Computed values

crystal & symmetry & method & principal component of the electric field gradient at the platinum site [×10²¹ V/m²] & Pt-site field-gradient asymmetry parameter \\
\hline
La3Mg3Pd2Pt & P-62m & r2SCAN & 4.85 & 0.00 \\